Computed values

Crystal, Space group, Functional, Result
InOAt, "Pmmn, orthorhombic", r2SCAN shifted to the HSE06 gap with spin–orbit coupling, zero-frequency electronic refractive index 2.58; electronic dielectric constant 6.64; real part of the complex refractive index at 589 nm 2.71; long-wavelength birefringence 0.646; birefringence Δn at 589 nm 0.780; energy at which direct absorption first reaches 1 per micrometre 0.77 eV
TaNaF₆, "Fm3̄m, cubic", r²SCAN, ⟨V_Bader⟩(Na) 8.2 Å³; ⟨V_Bader⟩(Ta) 8.6 Å³; ⟨V_Bader⟩(F) 17.3 Å³